Simulation summary

Q: What does LDA give for SnPb4Se4Te (space group R3m, no. 160)?
A: The lowest optical phonon at the zone centre (negative if imaginary) is 32.39 cm⁻¹.

Task: estimate the AM05 result for lithium orthoantimonate (Li3SbO4) (space group P-43n, no. 218).
Answer: calculated band gap 2.16 eV

Task: estimate the WC result for Cd6Se3Te2S (space group P31m, no. 157) (remark: doubtful: it includes the strain energy of another functional's geometry).
Answer: energy of mixing from Cd2SeTe and Cd2SeS in the P3m1 structure -4.147 meV/atom

Task: estimate the rSCAN result for Sr2CdO3 (space group P-3m1).
Answer: calculated smallest direct gap 2.764 eV